First-principles data

## Sr2Zn2BiAsF2 in Imma
r²SCAN results
remark: doubtful: the cell and its end members may not have kept one structure
energy relative to the composition-weighted average of SrZnBiF and SrZnAsF in their P4/nmm forms: 17.72 meV/atom